Crystal	Symmetry	System	Functional	Remark	Result
SiO2 on Si0.75Ge0.25(110) strained to Si	-	O atom (bonded to 2 Si at 1.61 to 1.71 Å with an angle of 130°; 2.7 Å from the defect's centre; 1.4 Å into the amorphous SiO2 from the interface) at interstitial H (charge -1; at the interface) in a stack	HSE06 ΔSCF	atoms' shifts narrowly missed their lab check; one small model of the interface	O 1s CLS vs. the same atom with the defect absent -0.79 eV
amorphous InGaZnO4 capped with amorphous SiO2	-	O atom (bonded to 2 Ga at 1.84 Å and 1 In at 2.34 Å; 1.7 Å from the defect's centre; 3.9 Å into the amorphous InGaZnO4 from the interface) at a Ga vacancy with added H (charge -2; 2.9 Å into the amorphous InGaZnO4 from the interface) in a stack	PBEsol ΔSCF on HSE06 geometries	atoms' shifts narrowly missed their lab check; one small model of the interface; includes a wider rearrangement of the stack	O 1s CLS vs. the same atom with the defect absent -1.08 eV; O 1s ΔBE, initial-state part (with defect minus without, same atom) -0.96 eV; O 1s chemical shift due to final-state effects, relative to the same atom in the defect-free system -0.12 eV
0.5 ML O(3-fold hollow)/Mo(110)-(2×1)	-	O atom (bonded to C, and to 2 Mo of the surface) of intact adsorbed MeCHO, coverage 0.89 per nm²	PBEsol ΔSCF on r2SCAN+rVV10 geometries	not checked against measurements	core-level O 1s binding-energy shift (relative to O bonded to C in gaseous MeCHO, after adding the adsorbate-free surface's work function) -2.03 eV
bixbyite In2O3	Ia-3	Na on In's site, charge 0, on the In site with 6 O at 2.13 to 2.23 Å, atom: O with 1 O at 1.51 Å, 1 Na at 2.22 Å and 2 In at 2.29 to 2.32 Å, 2.2 Å from the defect	r2SCAN ΔSCF	such values missed their lab check	O 1s binding energy shift with respect to the pristine bulk 1.86 eV; O 1s initial-state CLS vs. defect-free bulk 1.63 eV; final-state contribution to the O 1s core-level shift relative to the perfect crystal 0.23 eV
HfO2/nitrided SiO2/Si(001)	-	mean line of the regular O atoms inside the amorphous HfO2 in a stack	r2SCAN ΔSCF on HSE06 geometries	one small model of the interface; includes this model's interface dipole	O 1s core-level shift (CLS) from the average BE inside the amorphous SiO2 covering the channel's upper face -1.21 eV
argutite (germanium oxide)	-	missing Ge atom, charge -4, atom: O with 2 Ge at 1.75 to 1.76 Å, 2.0 Å from the defect	r2SCAN ΔSCF	such values missed their lab check	O 1s binding energy shift with respect to the pristine bulk -2.90 eV; O 1s initial-state CLS vs. defect-free bulk -3.11 eV; final-state contribution to the O 1s core-level shift relative to the perfect crystal 0.21 eV
alpha-aluminium oxide	R-3c, rhombohedral	Ru interstitial, charge -2, atom: O with 4 Al at 1.80 to 2.33 Å, 1 Ru at 2.03 Å and 2 O at 2.20 to 2.28 Å, part of the defect	HSE06 ΔSCF on r2SCAN geometries	such values missed their lab check	O 1s binding energy shift with respect to the pristine bulk -2.42 eV
ordered Hf0.5Zr0.5O2	Pc, monoclinic	Hf-site Sb, polar orthorhombic phase, Hf and Zr in alternate (001) planes, charge +1, atom: O with 1 Sb at 1.96 Å, 1 Hf at 2.22 Å and 1 Zr at 2.27 Å, 2.0 Å from the defect	HSE06 ΔSCF on r2SCAN geometries	such values missed their lab check	O 1s BE shift referenced to the same crystallographic site in the pristine host 0.76 eV; O 1s core-level binding energy shift relative to the average over O sites in the perfect crystal 0.52 eV
SiO2 on polar Al0.25Ga0.75N surfaces	-	O atom (bonded to 1 Si at 1.62 Å and 1 Al at 1.75 Å with an angle of 125°; 0.9 Å into the amorphous SiO2 from the interface at the metal face (0001) of Al0.25Ga0.75N) in a stack	PBEsol ΔSCF on HSE06 geometries	atoms' shifts narrowly missed their lab check; one small model of the interface	O 1s core-level shift with respect to the mean binding energy in the a-SiO2 interior -1.10 eV; initial-state O 1s CLS (vs. a-SiO2 interior average) -0.44 eV; final-state term of ΔEB(O 1s) relative to the mean line inside the a-SiO2 -0.66 eV
amorphous InGaZnO4 with a low mass density of 4.75 g cm⁻³	-	O atom (neighbours Ga at 1.83 Å (which has 4 O), Zn at 2.00 Å (4 O), In at 2.08 Å (5 O)), defect-free, quenched sample 1	HSE06 ΔSCF on r2SCAN geometries	not checked against measurements; a learned potential made the glass	EB(O 1s) − ⟨EB(O 1s, defect-free film)⟩ -0.37 eV
Al0.25Ga0.75N(0001) with an overlayer of Al2O3	-	O atom (bonded to 3 Al at 1.78 to 2.00 Å; 6.4 Å from the defect's centre; 5.0 Å into the amorphous Al2O3 from the interface at the Ga face (0001) of Al0.25Ga0.75N) at an O vacancy (charge +1; spin moment 1 μB; 3.2 Å into the amorphous Al2O3 from the interface at the N face (000-1) of Al0.25Ga0.75N) in a stack	r2SCAN ΔSCF on HSE06 geometries	atoms' shifts narrowly missed their lab check; one small model of the interface; the glass has partly ordered; the mean of any spin-split line	O 1s chemical shift from the average binding energy in the bulk-like region of the amorphous Al2O3 in the absence of the defect -0.10 eV
SiO2 on Si(001) (model 2)	-	O atom (bonded to 2 Si at 1.61 to 1.63 Å with an angle of 140°; 1.9 Å from the defect's centre; 0.3 Å into the amorphous SiO2 from the interface) at an O vacancy with added H (charge +1; 1.3 Å into the Si from the interface) in a stack	HSE06 ΔSCF	atoms' shifts narrowly missed their lab check; one small model of the interface	O 1s CLS vs. the same atom with the defect absent 0.74 eV